LuSc3Mn4Si4 [Pm]; r²SCAN; lowest antisite pair formation energy 0.00 eV
chalcopyrite MgSiAs2; r²SCAN+rVV10; lowest antisite pair formation energy 1.75 eV
AgCdSb [F-43m]; r²SCAN; lowest antisite pair formation energy 0.36 eV
Fe5Ni7 [C2/m]; r²SCAN; lowest antisite pair formation energy 0.02 eV
MnNi9Ga2 [P4/mmm]; r²SCAN; lowest antisite pair formation energy 0.12 eV
full-Heusler Ni2MnGe; r²SCAN; lowest antisite pair formation energy 0.76 eV
Ag2CuAsSe4 [I-4]; r²SCAN+rVV10; lowest antisite pair formation energy 0.11 eV
YFe2 [P63/mmc]; r²SCAN; lowest antisite pair formation energy 1.86 eV
Cu2BeGeS4 [I-42m]; r²SCAN; lowest antisite pair formation energy 0.14 eV
Tb2AlTe [Cmcm]; r²SCAN; lowest antisite pair formation energy 1.29 eV
cuprostibite (Cu2Sb); r²SCAN (remark: another defect is cheaper); lowest antisite pair formation energy 1.41 eV
MnCo [Pm-3m]; r²SCAN; lowest antisite pair formation energy -0.43 eV
Ca3PdP2 [Pnma]; r²SCAN (remark: another defect is cheaper); lowest antisite pair formation energy 3.08 eV
ZrVAl [Amm2]; r²SCAN; lowest antisite pair formation energy -0.12 eV
CaZrP2 [R-3m]; r²SCAN; lowest antisite pair formation energy 1.08 eV
HfZr2N4 [Pnma], elements: metals; r²SCAN; lowest antisite pair formation energy 0.19 eV